Computed values

| Formula | Case | Method | Remark | Segregation energy at the most stable site, relative to a substitutional site in bulk Mo (negative = favorable segregation) [eV] |
|---|---|---|---|---|
| W at the Σ11 (113)[11̄0] symmetric tilt grain boundary in bcc Mo | solute coverage of one atom per 0.99 nm² | RPBE | the same calculation in r2SCAN missed its lab check | 0.01 |
| Sn at the coincidence interface of Mo(110) with Ti-terminated TiN(111) | one solute atom per 0.98 nm², matched at 14:13 surface cells, rotated by 0.8°, TiN strained by 0.2% and -2.7% | RPBE | not checked against measurements; an idealized interface, with no sites tried inside the TiN | -0.71 |